DFT results

B3CN3 [Cc] was studied in DFT (r2SCAN), where its net magnetization equals 0.0 Bohr magnetons per atom.
Within r2SCAN+rVV10, Ag2PbBeS4 [I-4] is found to have an E_form of -0.4 eV atom⁻¹.
Fe3Si4O10(OH)2 [P1] was studied in r2SCAN+U+rVV10, where its exfoliation energy equals 15.6 meV Å⁻².
Within DFT (r2SCAN), Ti3TaC4 [Pm-3m] is found to have a mass per unit volume of 7.44 g/cm^3, a signed distance to the hull of all other phases (positive above) of 0 meV atom⁻¹, a cohesive energy of the solid of 7.51 eV atom⁻¹ and a total density of states (TDOS) at EF of 0.21 per eV per atom.